First-principles data

(101)-oriented alpha-cristobalite SiO2 with 4.9 Q3 Si-OH surface sites per nm², band of the rock of CH3 bonded to Si (the 2nd highest in wavenumber of 3 such; one mode per cell) at the reacting site after the step O-H* + SiMe3(OEt) → O-SiMe2(OEt)* + CH4, 1.6 nm² per periodic cell | rev-vdW-DF2 (remark: not checked against measurements; the product may have lower forms) | infrared intensity (per cell, field normal to the surface) 2.8 km/mol